{"formula": "NbSn2S6 (niobium tin sulfide)", "sg": "R-3, No. 148", "xc": "HSE06+D3(BJ)", "lowest zone-center optical phonon frequency (negative if imaginary) [1/cm]": -80.26}
{"formula": "calcium disulphide (CaS2)", "sg": "Immm, No. 71", "xc": "MACE-MPA-0 (machine-learned potential)", "lowest zone-center optical phonon frequency (negative if imaginary) [1/cm]": 131.9}
{"formula": "BaAu2P4 (barium gold phosphide)", "sg": "Fddd, No. 70", "case": "under biaxial strain of +1% in the (010) plane", "xc": "PET-MAD-S 1.6 (machine-learned potential)", "lowest zone-center optical phonon frequency (negative if imaginary) [1/cm]": 11.86}
{"formula": "Mn5Fe", "sg": "P-62m", "case": "+2.25% shear strain between [11-20] and [1-100]", "xc": "PET-OMat-S (machine-learned potential)", "lowest zone-center optical phonon frequency (negative if imaginary) [1/cm]": 154.6}
{"formula": "Ta4CoSi", "sg": "I422", "case": "-1.6% uniaxial strain along [110]", "xc": "HSE06", "lowest zone-center optical phonon frequency (negative if imaginary) [1/cm]": 82.28}
{"formula": "La-Ni-Al compound LaNiAl", "sg": "P4/nmm, No. 129", "xc": "PBEsol", "lowest zone-center optical phonon frequency (negative if imaginary) [1/cm]": 93.90, "ρph(300 K) in the ab plane [uOhm cm]": 56.07, "c-axis ρe-ph at 300 K [uOhm cm]": 40.95, "e-ph coupling constant": 0.668, "electronic mean free path ℓ at 300 K [nm]": 3.010}
{"formula": "ZnN2F2", "sg": "C2/m", "xc": "r2SCAN+D3(BJ)", "lowest zone-center optical phonon frequency (negative if imaginary) [1/cm]": 56.75, "mean high-frequency relative permittivity": 2.080, "long-wavelength refractive index n∞ averaged over polarisation directions": 1.442}
{"formula": "ordered InP0.5As0.25Sb0.25", "sg": "P3m1, No. 156", "case": "under biaxial strain of -3% in the (0001) plane", "xc": "vdW-DF2", "lowest zone-center optical phonon frequency (negative if imaginary) [1/cm]": 23.96}